Computed values

clean Si(001)-2×1, with its top two layers of Ge, neutral Pb atom on Si's site, 2.36 nm² cell by HSE06-D3(BJ)//r2SCAN+rVV10 (remark: r2SCAN+rVV10 missed its lab check) -> E(layer 3, between dimer rows) − E(layer 9) -0.33 eV, segregation energy from layer 9 to layer 4 (between dimer rows), negative if favorable -0.20 eV, segregation energy to the 4th atomic layer from the 9th, under a dimer row (negative = energetically favored) 0.04 eV, E_seg(9→6), negative = favourable -0.03 eV
H-covered Si(001)-2×1, strained by −3.0% in its plane, neutral S atom on Si's site, 2.22 nm² cell by rev-vdW-DF2//r2SCAN+rVV10 (remark: r2SCAN+rVV10 missed its lab check; a carrier lies partly on the slab's underside; includes a rearrangement of the surface; other bonds change too; the dopant has lost some of that site's bonds) -> ΔE_seg, 9th-to-3rd-layer inter-row site, negative = favorable -0.10 eV